First-principles data

(CH3C5H4)Pt(CH3)3 adsorbed on a bare Ta(110) slab, coverage 0.81 per nm², intact by r2SCAN+rVV10 (remark: partly dissociated, with a bond stretched by over 18%; at best metastable, as a reacted form is lower in r2SCAN+rVV10) => d$_{min}$(Pt_ads-Ta_surf) 2.68 Å, d$_{min}$(C_ads-Ta_surf) 2.43 Å, d$_{min}$(H_ads-Ta_surf) 1.99 Å, largest change in Pt-C bond length on adsorption 1.394 Å, largest change in C-H bond length on adsorption 0.104 Å, largest-magnitude change in C-C bond length on adsorption (signed) -0.034 Å